Fe6 Pb1 Si1 (P4/mmm); DFT (PBEsol); ρ 9.752 g/cc; nearest-neighbor distance averaged over all atoms 2.462 Å; lattice parameter a 3.921 Å; length of lattice vector c 6.318 Å; mean Pb-site bond distance (CN = 14) 2.752 Å